Computed values

We ran r2SCAN+rVV10 on InSnTe (indium tin telluride) in P-3m1 and found that its total magnetic moment per atom is 0.0 μB/atom.